formula; system; functional; remark; final-state (screening) part of the Hf 4f shift (relative to the mean line inside the monoclinic HfO2 without the defect) [eV]
monoclinic HfO2(001) on amorphous SiO2; "Hf atom (bonded to 6 O at 1.95 to 2.33 Å; 2.2 Å from the defect's centre; 1.1 Å into the monoclinic HfO2 from the interface) at an O vacancy (charge +1; spin moment 1 μB; 0.8 Å into the monoclinic HfO2 from the interface) in a stack"; PBEsol ΔSCF on HSE06 geometries; "atoms' shifts narrowly missed their lab check; one small model of the interface; includes a move of the unpaired electrons, which photoemission may not show; the frozen core made Hf's shifts 21% too large in test molecules"; -0.21